## Li2FeCoO4 (space group R-3m), Zn substituting for Li, 1 in 8
GGA-PBEsol results
calculated gap between filled and empty levels: 0.044 eV

## Ga4Te2SeS (space group P3m1)
PBE+D3(BJ) results
bulk modulus: 30 GPa